Computed values

| formula | system | functional | remark | k_L (300 K, defect conc. 1e21 cm⁻³) [W/mK] |
|---|---|---|---|---|
| 4H-carborundum | zinc-on-carbon substitution (Zn_C), 4H polytype, C(h) site, q = -1, 1 unpaired electron, no phonon-carrier scattering, directionally averaged | HSE06 (partly with r2SCAN force constants) + T-matrix and Boltzmann transport | the same calculation in r2SCAN missed its lab check on dopants that give free carriers; the defect's scattering is probably a little low; leaves out scattering by the defect's spin or reorientation; rough, as it's largely extrapolated to long waves; rough, as its electronic state depends on the k-points | 31.8 |